DFT results

- PbSbO2Br (P2_1/m): GGA-PBEsol maximum zone-centre vibrational frequency of the computational cell 555.7 1/cm
- SrCaSc2P2O2 (Pm): HSE maximum zone-centre vibrational frequency of the computational cell 600.0 1/cm
- Li3SbSe4 (I-42m): r²SCAN maximum zone-centre vibrational frequency of the computational cell 354.8 1/cm
- ZnGa2Se2S2 (C2): HSE maximum zone-centre vibrational frequency of the computational cell 342.4 1/cm, enthalpy of mixing ΔH_mix from the I-42m end members ZnGa2Se4 and ZnGa2S4 4.022 meV/atom
- HfZrO4 (P-4m2), superlattice with 1/1 periodicity: GGA-PBEsol maximum zone-centre vibrational frequency of the computational cell 649.2 1/cm
- K2PdCl3Br (Amm2): r²SCAN maximum zone-centre vibrational frequency of the computational cell 320.7 1/cm
- Ag2BrCl (Cmmm): GGA-PBEsol maximum zone-centre vibrational frequency of the computational cell 205.6 1/cm, enthalpy of mixing ΔH_mix from the P42/mnm end members AgCl and AgBr 0.149 meV/atom
- Hf5TiMo2Ga4 (Cm): SevenNet-0 (machine-learned potential) maximum zone-centre vibrational frequency of the computational cell 168.8 1/cm, enthalpy of mixing ΔH_mix from the Cmmm end members Ti3MoGa2 and Hf3MoGa2 13.87 meV/atom